DFT results

Task: estimate the DFT (r2SCAN) result for YZnGa (Immm).
Answer: ⟨q<sub>Bader</sub>⟩(Y) 1.62 e, ⟨q<sub>Bader</sub>⟩(Zn) -0.64 e and ⟨q<sub>Bader</sub>⟩(Ga) -0.97 e

Task: estimate the DFT (r2SCAN) result for Hf<sub>2</sub>Pt<sub>9</sub>Sb (P4/mmm).
Answer: ⟨q<sub>Bader</sub>⟩(Hf) 2.01 e, ⟨q<sub>Bader</sub>⟩(Pt) -0.55 e and ⟨q<sub>Bader</sub>⟩(Sb) 0.90 e

Q: What does DFT (r2SCAN) give for Mg<sub>3</sub>Ni<sub>8</sub>Sn (R3m)?
A: The ⟨q<sub>Bader</sub>⟩(Mg) is 1.61 e, the ⟨q<sub>Bader</sub>⟩(Ni) is -0.63 e and the ⟨q<sub>Bader</sub>⟩(Sn) is 0.21 e.

Q: What does DFT (r2SCAN) give for La<sub>4</sub>Ir<sub>3</sub>Ga<sub>16</sub> (P4/mmm)?
A: The ⟨q<sub>Bader</sub>⟩(La) is 1.33 e, the ⟨q<sub>Bader</sub>⟩(Ir) is -1.37 e and the ⟨q<sub>Bader</sub>⟩(Ga) is -0.08 e.

Q: What does r2SCAN+rVV10 give for BaAsS<sub>2</sub> (C2)?
A: The ⟨q<sub>Bader</sub>⟩(Ba) is 1.52 e, the ⟨q<sub>Bader</sub>⟩(As) is 0.43 e and the ⟨q<sub>Bader</sub>⟩(S) is -0.97 e.

Q: What does DFT (r2SCAN) give for CaYZnGa (F-43m)?
A: The ⟨q<sub>Bader</sub>⟩(Ca) is 1.30 e, the ⟨q<sub>Bader</sub>⟩(Y) is 1.47 e, the ⟨q<sub>Bader</sub>⟩(Zn) is -1.11 e and the ⟨q<sub>Bader</sub>⟩(Ga) is -1.66 e.

Task: estimate the r2SCAN+rVV10 result for Tl<sub>4</sub>Dy<sub>3</sub>TmS<sub>8</sub> (R-3m).
Answer: ⟨q<sub>Bader</sub>⟩(Tl) 0.62 e, ⟨q<sub>Bader</sub>⟩(Dy) 1.95 e, ⟨q<sub>Bader</sub>⟩(Tm) 1.97 e and ⟨q<sub>Bader</sub>⟩(S) -1.28 e

Task: estimate the DFT (r2SCAN) result for Zr5CuIn4 (P4/mmm).
Answer: ⟨q<sub>Bader</sub>⟩(Zr) 0.93 e, ⟨q<sub>Bader</sub>⟩(Cu) -1.20 e and ⟨q<sub>Bader</sub>⟩(In) -0.87 e

Q: What does DFT (r2SCAN) give for KPdCl<sub>2</sub>F (P4/mmm)?
A: The ⟨q<sub>Bader</sub>⟩(K) is 0.88 e, the ⟨q<sub>Bader</sub>⟩(Pd) is 0.99 e, the ⟨q<sub>Bader</sub>⟩(Cl) is -0.59 e and the ⟨q<sub>Bader</sub>⟩(F) is -0.70 e.

Task: estimate the DFT (r2SCAN) result for MnZr<sub>5</sub>N<sub>6</sub> (C2/m).
Answer: ⟨q<sub>Bader</sub>⟩(Mn) 1.28 e, ⟨q<sub>Bader</sub>⟩(Zr) 2.06 e and ⟨q<sub>Bader</sub>⟩(N) -1.93 e

Q: What does DFT (r2SCAN) give for Ca<sub>2</sub>NpIr<sub>3</sub> (R-3m)?
A: The ⟨q<sub>Bader</sub>⟩(Ca) is 1.34 e, the ⟨q<sub>Bader</sub>⟩(Np) is 0.91 e and the ⟨q<sub>Bader</sub>⟩(Ir) is -1.20 e.

Task: estimate the r2SCAN+rVV10 result for Rb<sub>2</sub>PaCl<sub>7</sub> (C2/c).
Answer: ⟨q<sub>Bader</sub>⟩(Rb) 0.88 e, ⟨q<sub>Bader</sub>⟩(Pa) 2.69 e and ⟨q<sub>Bader</sub>⟩(Cl) -0.64 e

Task: estimate the r2SCAN+U+rVV10 result for Cs<sub>2</sub>MoBr<sub>5</sub>Cl (Fmm2).
Answer: ⟨q<sub>Bader</sub>⟩(Cs) 0.86 e, ⟨q<sub>Bader</sub>⟩(Mo) 1.79 e, ⟨q<sub>Bader</sub>⟩(Br) -0.58 e and ⟨q<sub>Bader</sub>⟩(Cl) -0.61 e

Q: What does DFT (r2SCAN) give for Li3Tb2ErSe6 (C2/m)?
A: The ⟨q<sub>Bader</sub>⟩(Li) is 0.91 e, the ⟨q<sub>Bader</sub>⟩(Tb) is 1.88 e, the ⟨q<sub>Bader</sub>⟩(Er) is 1.90 e and the ⟨q<sub>Bader</sub>⟩(Se) is -1.40 e.

Task: estimate the DFT (r2SCAN) result for PdAu<sub>14</sub>Sn (Amm2).
Answer: ⟨q<sub>Bader</sub>⟩(Pd) -0.05 e, ⟨q<sub>Bader</sub>⟩(Au) -0.06 e and ⟨q<sub>Bader</sub>⟩(Sn) 0.90 e

Task: estimate the r2SCAN+rVV10 result for As<sub>8</sub>Te<sub>9</sub> (R-3m).
Answer: ⟨q<sub>Bader</sub>⟩(As) 0.13 e and ⟨q<sub>Bader</sub>⟩(Te) -0.12 e

Task: estimate the DFT (r2SCAN) result for NiIr<sub>2</sub>InB (P4/mmm).
Answer: ⟨q<sub>Bader</sub>⟩(Ni) 0.19 e, ⟨q<sub>Bader</sub>⟩(Ir) -0.57 e, ⟨q<sub>Bader</sub>⟩(In) 0.99 e and ⟨q<sub>Bader</sub>⟩(B) -0.05 e

Task: estimate the r2SCAN+rVV10 result for LiTlPu<sub>2</sub>Te<sub>4</sub> (Cm).
Answer: ⟨q<sub>Bader</sub>⟩(Li) 0.87 e, ⟨q<sub>Bader</sub>⟩(Tl) 0.54 e, ⟨q<sub>Bader</sub>⟩(Pu) 1.60 e and ⟨q<sub>Bader</sub>⟩(Te) -1.15 e

Q: What does DFT (r2SCAN) give for TbRe2SiC (Cmcm)?
A: The ⟨q<sub>Bader</sub>⟩(Tb) is 1.71 e, the ⟨q<sub>Bader</sub>⟩(Re) is -0.10 e, the ⟨q<sub>Bader</sub>⟩(Si) is -0.09 e and the ⟨q<sub>Bader</sub>⟩(C) is -1.42 e.

Task: estimate the DFT (r2SCAN) result for EuGa<sub>2</sub>As<sub>2</sub>O<sub>7</sub> (R32).
Answer: ⟨q<sub>Bader</sub>⟩(Eu) 1.70 e, ⟨q<sub>Bader</sub>⟩(Ga) 1.95 e, ⟨q<sub>Bader</sub>⟩(As) 1.76 e and ⟨q<sub>Bader</sub>⟩(O) -1.30 e

Task: estimate the DFT (r2SCAN) result for Sc4AgAl (C2/m).
Answer: ⟨q<sub>Bader</sub>⟩(Ag) -1.78 e and ⟨q<sub>Bader</sub>⟩(Al) -1.72 e

Q: What does DFT (r2SCAN) give for Ca<sub>5</sub>Ag<sub>2</sub>Ge (I4/mcm)?
A: The ⟨q<sub>Bader</sub>⟩(Ca) is 1.28 e, the ⟨q<sub>Bader</sub>⟩(Ag) is -1.85 e and the ⟨q<sub>Bader</sub>⟩(Ge) is -2.72 e.

Task: estimate the r2SCAN+rVV10 result for BaErAgSe<sub>3</sub> (Cmcm).
Answer: ⟨q<sub>Bader</sub>⟩(Ag) 0.12 e, ⟨q<sub>Bader</sub>⟩(Ba) 1.46 e, ⟨q<sub>Bader</sub>⟩(Er) 1.90 e and ⟨q<sub>Bader</sub>⟩(Se) -1.16 e

Q: What does DFT (r2SCAN) give for La2Cu4Zn3In (P-4m2)?
A: The ⟨q<sub>Bader</sub>⟩(La) is 1.52 e, the ⟨q<sub>Bader</sub>⟩(Cu) is -0.55 e, the ⟨q<sub>Bader</sub>⟩(Zn) is -0.22 e and the ⟨q<sub>Bader</sub>⟩(In) is -0.17 e.

Q: What does DFT (r2SCAN) give for SrAgAuSn<sub>2</sub> (I-4m2)?
A: The ⟨q<sub>Bader</sub>⟩(Sr) is 1.44 e, the ⟨q<sub>Bader</sub>⟩(Ag) is -0.35 e, the ⟨q<sub>Bader</sub>⟩(Au) is -0.90 e and the ⟨q<sub>Bader</sub>⟩(Sn) is -0.09 e.

Task: estimate the DFT (r2SCAN) result for copper thiochromite (Pnma).
Answer: ⟨q<sub>Bader</sub>⟩(Cu) 0.63 e, ⟨q<sub>Bader</sub>⟩(Cr) 1.41 e and ⟨q<sub>Bader</sub>⟩(S) -0.86 e

Q: What does DFT (r2SCAN) give for TaAu3 (P4/mmm)?
A: The ⟨q<sub>Bader</sub>⟩(Ta) is 1.23 e and the ⟨q<sub>Bader</sub>⟩(Au) is -0.41 e.

Task: estimate the DFT (r2SCAN) result for Y<sub>5</sub>Co<sub>2</sub>Sb (Fmmm).
Answer: ⟨q<sub>Bader</sub>⟩(Y) 1.28 e, ⟨q<sub>Bader</sub>⟩(Co) -2.10 e and ⟨q<sub>Bader</sub>⟩(Sb) -2.20 e

Task: estimate the DFT (r2SCAN) result for Hf4AuZn3 (Pmm2).
Answer: ⟨q<sub>Bader</sub>⟩(Hf) 1.19 e, ⟨q<sub>Bader</sub>⟩(Au) -1.76 e and ⟨q<sub>Bader</sub>⟩(Zn) -1.00 e

Q: What does DFT (r2SCAN) give for BaIrIn (C2/m)?
A: The ⟨q<sub>Bader</sub>⟩(Ba) is 1.21 e, the ⟨q<sub>Bader</sub>⟩(Ir) is -1.04 e and the ⟨q<sub>Bader</sub>⟩(In) is -0.18 e.

Task: estimate the DFT (r2SCAN) result for KCdAsO<sub>4</sub> (R-3).
Answer: ⟨q<sub>Bader</sub>⟩(K) 0.88 e, ⟨q<sub>Bader</sub>⟩(Cd) 1.38 e, ⟨q<sub>Bader</sub>⟩(As) 2.78 e and ⟨q<sub>Bader</sub>⟩(O) -1.26 e

Q: What does DFT (r2SCAN) give for Zr4Cu3As8 (P-4m2)?
A: The ⟨q<sub>Bader</sub>⟩(Zr) is 1.70 e, the ⟨q<sub>Bader</sub>⟩(Cu) is 0.10 e and the ⟨q<sub>Bader</sub>⟩(As) is -0.88 e.